- Al at the Σ5 (001) twist GB in fcc Cu, 1 solute atom per 0.64 nm²: DFT (r2SCAN) (remark: this method missed its lab check) E_seg at the most favorable segregation site, relative to a substitutional site in bulk Cu (negative if bound) -0.10 eV
- hydroxylated α-quartz SiO₂(0001) (9.7 geminal OH/nm²), C atom (in CF2; bonded to 2 F, and to O and Si of the surface) of reacted CF2 (turned into CHF2O (with OH from the slab, on Si)), 0.70 nm⁻² coverage: HSE06 ΔSCF on r²SCAN+rVV10 geometries (remark: not checked against measurements; other products may be lower) C 1s core-level shift with respect to C bound to 2 F atoms in gaseous CF₂ -2.36 eV
- Ta-Zn compound TaZn₂ [P6₃/mmc], crystal structure from r2SCAN: LAK ⟨v_F⟩ 4.29 ×10⁵ m/s
- silicon (100) surface, 2×1 dimer reconstruction, with one hydrogen atom on each dimer atom, trichloro(cyclopentadienyl)hafnium adsorbed, 1.18 nm² surface unit cell: optB88-vdW//r²SCAN+rVV10 (remark: not checked against measurements) ΔE_ads for the molecularly adsorbed state (negative = stable) -0.63 eV
- non-crystalline Ga₂O₃, H atom (of a hydroxyl; nearest O at 0.970 and 2.32 Å; its O has Ga at 1.90 Å (which has 4 O), Ga at 2.15 Å (5 O)) at interstitial H (charge +1; as a hydroxyl; nearest metals Ga at 2.4 Å, Ga at 2.6 Å, Ga at 2.6 Å, Ga at 3.1 Å and Ga at 3.4 Å): LAK on r²SCAN geometries (remark: such values missed their lab check, which had only other elements; a learned potential made the glass; includes a lasting rearrangement of the glass) ²H QCC (C_Q) 0.287 MHz, quadrupolar asymmetry parameter η_Q 0.07
- uncovered (0001) face of ruthenium, surface Ru atom (bonded to 9 Ru, and to N and Ti of the adsorbate; 0.2 Å above the adsorbate-free surface's top heavy atom) beside intact adsorbed Ti(NMe2)4, 0.99 nm⁻² coverage: r²SCAN ΔSCF on r²SCAN+rVV10 geometries (remark: its lab check passed, but had no case like this) E_B(Ru 3d5/2) (E_F = 0, calibrated to one experimental line) 279.81 eV, Ru 3d5/2 binding energy shift relative to the substrate peak -0.19 eV, initial-state component of the Ru 3d5/2 binding energy shift with respect to the substrate line -0.22 eV, core-hole screening contribution to the Ru 3d5/2 BE shift relative to the substrate signal 0.03 eV
- 1,3-dimethylimidazol-2-ylidene adsorbed on bare θ-TaN(0001), ending in Ta, molecular adsorption, coverage 1.12 nm⁻²: r²SCAN+rVV10 (remark: the surface is metastable, as it has a lower form) minimum C-Ta distance between adsorbate C and surface Ta 2.24 Å, minimum N-Ta distance between adsorbate N and surface Ta 2.08 Å, largest change in d(C–C) from the free to the adsorbed molecule 0.170 Å, largest Δr(C–N) upon adsorption 0.123 Å, largest Δr(C–H) upon adsorption 0.011 Å
- nickel silicide (NiSi) [Pnma], substitutional Ag on the Si site (Ag_Si): r²SCAN + defect scattering theory (remark: not checked against measurements) direction-averaged residual resistivity per atomic percent in the dilute limit 8.62 μΩ cm per at.%, dilute-limit defect resistivity per at.% for current along a 6.82 μΩ cm per at.%, b-axis residual resistivity per atomic percent in the dilute limit 8.90 μΩ cm per at.%, dilute-limit defect resistivity per at.% for current along c 10.1 μΩ cm per at.%
- low-density non-crystalline InGaZnO₄ (mass density 5.53 g/cm³), In atom (bonded to 6 O; 3.14 Å from the defect) at interstitial H (charge +1; as a hydroxyl; nearest metals Zn at 2.4 Å, Ga at 2.6 Å, Ga at 2.6 Å, In at 3.1 Å and Zn at 3.2 Å): DFT (r2SCAN) (remark: such values missed their lab check, which had only other elements; a learned potential made the glass) ¹¹⁵In C_Q 116 MHz, quadrupolar asymmetry parameter η_Q 0.31
- amorphous In-Zn oxide (In:Zn = 5:1), O atom (bonded to 3 In at 2.04 to 2.10 Å), defect-free, quenched sample 2: LAK on r²SCAN geometries (remark: such values missed their lab check; a learned potential made the glass; the sign means little, as η is near 1) electric quadrupole coupling constant C_Q of the O-17 nucleus -4.29 MHz
- SiI₃CH₃–MoSi₂(110) adsorption system (tetragonal substrate, molybdenum/silicon surface termination): detailed balance with unit sticking on optB88-vdW//rev-vdW-DF2 (remark: the same calculation in rev-vdW-DF2 missed its lab check on binding energies) log10(k_d/s⁻¹) for desorption at 200 °C -12.8, log10(k_d/s⁻¹) for desorption at 300 °C -7.5, log10(k_d/s⁻¹) for desorption at 400 °C -3.8
- the gas-phase dissociation WMe6⁺ (rearranged) → WMe5 + CH3⁺: ωB97M-V//ωB97X-D3(BJ) (remark: not checked against measurements) dissociation energy D_0 5.38 eV
- titanium silicide (TiSi₂) [Fddd], off-center N on Si's site, lattice parameters ordered a < b < c: r²SCAN + defect scattering theory (remark: not checked against measurements) direction-averaged residual resistivity per atomic percent in the dilute limit 28.3 μΩ cm per at.%, dilute-limit defect resistivity per at.% for current along a 23.4 μΩ cm per at.%, b-axis residual resistivity per atomic percent in the dilute limit 27.1 μΩ cm per at.%, dilute-limit defect resistivity per at.% for current along c 34.3 μΩ cm per at.%
- tetragonal P42/nmc HfO₂ with Ba substituting 3.12% of the cation sites and charge-compensating vacancies on 1.56% of the O sites, 0% biaxial strain relative to the polar phase's (111) plane, lowest-energy orientation for this phase, one Hf₃₁BaO₆₃ SQS cell: DFT (r2SCAN) (remark: the same calculation in r2SCAN+rVV10 missed its lab check; the tetragonal cell is distorted, and is tetragonal only on average) tr(ε^S)/3 (static, relative) 30.8, static permittivity normal to the film at fixed strain, with its fourfold axis at about 55° to the film's normal 30.1, smallest eigenvalue of the static ε_r tensor at zero strain change 26.3, intermediate principal value of the clamped static dielectric tensor 29.3, highest principal static k value at fixed strain 36.7
- CH₃CN* + O* -> CH₂CN* + OH* on Mo (110): RPBE//rev-vdW-DF2 (remark: not checked against measurements) energy change of the surface reaction, each species adsorbed on its own 1.52 eV
- gas-phase ligand exchange Ir(EtCp)(chd) + AlH3 → IrH(chd) + AlH2(EtCp), chd: 1,3-cyclohexadiene: ωB97X-D3(BJ) length of the reacting Ir–C bond in the first reactant 2.19 Å, Mayer bond index for the Ir-C bond that reacts in the first reactant 2.12, Hirshfeld charge q_Ir in reactant 1 0.15 e, reacting Al-H bond distance in reactant 2 1.59 Å, Al–H Mayer bond order in the second reactant (reacting bond) 0.95, net atomic charge of Al in the second reactant from Hirshfeld analysis 0.49 e